Computed values

optB86b-vdW run on (H3O)Cl·H2O [P1] finished: ρ_calc = 1.41 g/cm^3; vs measured: HCl(H2O)2 (solid, P21/c): density = 1.46 g/cm³
r2SCAN run on Li5 Sm1 Zn2 [P4/mmm] finished: enthalpy of formation = -0.11 eV per atom
r2SCAN+U run on Co1 F3 Li1 O3 S1 [P-1] finished: enthalpy of formation = -2.10 eV per atom
HSE06 run on β-Fe2O(PO4) finished: enthalpy of formation = -2.05 eV per atom
r2SCAN+U run on Ni7O8 [P4332] (remark: the magnetic order is undecided) finished: maximum local magnetic moment = 1.67 μ_B, μ_0M = 0.00 T, magnitude of the spin polarization at the Fermi level = 100 %, ferromagnetic stabilization energy relative to the lowest competing magnetic order = -40 meV per magnetic atom
r2SCAN run on Sr3Mn2Ni4P6 [I4/mmm] finished: maximum local magnetic moment = 3.57 μ_B, μ_0M = 0.00 T, magnitude of the spin polarization at the Fermi level = 0.0 %, ferromagnetic stabilization energy relative to the lowest competing magnetic order = -457 meV per magnetic atom
PBE run on α-BiB3O6 [C2] finished: net spin moment = 0.00 μB/atom
r2SCAN run on Au1 Cu1 Ti1 [Imm2] finished: net spin moment = 0.00 μB/atom